Simulation summary

Compound & System & Functional & Remark & Result \\
\hline
amorphous Ga-Zn oxide (Ga:Zn = 1:1) & O atom (bonded to 1 Ga and 3 Zn; to 4 Zn without the defect; 2.68 Å from the defect) at an O vacancy with one H 2.2 Å away (charge -1; as H on metal; the missing O was bonded to 1 Ga and 3 Zn; the metals nearest to the vacant site are Ga at 1.5 Å, Zn at 1.7 Å, Zn at 1.8 Å, Zn at 2.0 Å and Ga at 3.3 Å) & HSE06 on r2SCAN geometries & such values missed their lab check; a learned potential made the glass; metals trap two of the electrons & electric quadrupole coupling constant C_Q of the O-17 nucleus 1.75 MHz \\
amorphous indium-zinc oxide (1:1 In:Zn) & Zn atom (bonded to 4 O; 3.41 Å from the defect) at an O vacancy (charge 0; the missing O was bonded to 1 In and 2 Zn; nearest metals Zn at 1.4 Å, Zn at 1.7 Å, In at 1.9 Å, Zn at 3.4 Å and Zn at 3.5 Å) & HSE06 on r2SCAN geometries & such values missed their lab check; a learned potential made the glass & C_Q (e²qQ/h) of ⁶⁷Zn 24.9 MHz \\
the aqueous cleavage of the Ge-O bond of Ge(GeH3)2(OH)-OGeH3 (a cluster model of germanium's native oxide) by HCl & 3 further explicit waters, etchant at 1 mol/L, its parts already together, associative path & ωB97M-V/SMD//B3LYP-D4 & this method missed its lab check; in ωB97M-V/SMD it lies below a neighboring minimum, so is no barrier from that side & ΔG of TS2 vs. separated reactants (Ge–O cleavage, 25 °C) 1.5 kJ mol⁻¹ \\
GeS2 in non-crystalline form & reaction S-S + HCl → S-Cl + H-S of one molecule with one S-S bond, representative 2.06 Å S–S bond, attacked S with 1 S + 1 Ge neighbours, leaving S with 1 S + 1 Ge at 100° to the bond & rev-vdW-DF2 on r2SCAN+rVV10 geometries & the same calculation in r2SCAN+rVV10 missed its lab check on reaction energies; a learned potential made the glass; the molecule splits at another bond first & ΔE_r with respect to the isolated gas molecule and the empty glass host (exothermic if < 0) 0.75 eV \\